crystal	symmetry	system	method	computed band gap [eV]
triclinic ordered Sn₀.₂₅Ge₀.₇₅O	P1, #1	(001)-plane biaxial strain: +1.5%	DD-r2SCANH	2.9
PtN2O2	R-3m	-	PBEsol0	4.0